HSE06 on r2SCAN geometries run on low-density amorphous InGaZnO4 (5.53 g/cm³), Zn atom (bonded to 4 O at 1.89 to 2.02 Å), defect-free, quenched sample 8 (remark: such values missed their lab check; a learned potential made the glass) finished: quadrupole coupling C_Q of ⁶⁷Zn = -21.7 MHz
r2SCAN on HSE06 geometries run on quartz (SiO2) in P3221, As_Si–P_Si pair, charge -1, spin 1/2, about C1 symmetry, nucleus: O with 1 Si at 1.58 Å and 1 As at 2.07 Å, 2.07 Å from the atom with the most spin (remark: this charge is never the stable one; in a test radical the isotropic part was over 25% off the all-electron value) finished: isotropic ¹⁷O hyperfine coupling a = -5.81 MHz, axial ¹⁷O hyperfine coupling b (A∥ = a + 2b) = -9.95 MHz
r2SCAN on r2SCAN+rVV10 geometries run on pristine Ru(0001), surface Ru atom (bonded to 9 Ru, and to 2 N of the adsorbate; level with the adsorbate-free surface's top heavy atom) beside intact adsorbed N2O, coverage 0.99 per nm² (remark: at best metastable, as a reacted form is lower) finished: Bader charge of Ru (ground state) = 0.24 e, Bader charge of Ru (with the core hole, counting its charge) = -0.08 e
r2SCAN molecular dynamics run on bare (100) face of Si with tilted dimers in p(2×2) periodicity, one impact of a neutral 25 eV H atom, incident along the normal, aimed at a point 0.1 Å from the highest Si atom, on a line that passes 0.10 Å from Si at the top and 1.82 Å from Si 1.4 Å below the top, slab at 0 K, depths below the host's highest atom, negative above it (remark: the pseudopotentials make the closest collision's repulsion too low; one trajectory, not a mean) finished: depth of the projectile (at 0.1 fs) = -3.06 Å, depth of the projectile (at 1 fs) = -2.43 Å, depth of the projectile (at 1.9 fs) = -1.80 Å, depth of the projectile (at 2.8 fs) = -1.17 Å, depth of the projectile (at 3.9 fs) = -0.63 Å, depth of the projectile (at 4.4 fs) = -0.72 Å